Simulation summary

When a Ni atom (in C3NiO3; bonded to 3 C, and to 3 W of the surface) of the adsorbed product of the step Ni(CO)4 → Ni(CO)3* + CO* on pristine W(110) (coverage 0.88 per nm²) is calculated with r2SCAN+rVV10 (remark: the product may have lower forms), the min. Ni-C bond distance is 1.78 angstrom, the d_max(Ni–C) is 1.93 angstrom, the smallest r(Ni–W) to a substrate atom is 2.60 angstrom, the maximum bond length r_max(Ni–W_surf) is 2.66 angstrom and the height h above the top non-H atom of the adsorbate-free slab is 2.0 angstrom.